DFT results

Task: estimate the r2SCAN meta-GGA result for Nb₄ZnGeC₂ (P-6m2, no. 187).
Answer: mass density 7.659 g/cm3, mean nearest-neighbour (NN) spacing 2.336 Å, cell length a 3.204 Å, cell length c 13.02 Å and average of the 12 shortest interatomic distances from the Zn site 3.027 Å

Q: What does r2SCAN meta-GGA give for intermetallic Rh₃Ga (P6₃/mmc, no. 194)?
A: The mass density is 11.41 g/cm3, the mean nearest-neighbour (NN) spacing is 2.677 Å, the cell length a is 5.405 Å, the cell length c is 4.355 Å and the average of the 12 shortest interatomic distances from the Ga site is 2.690 Å.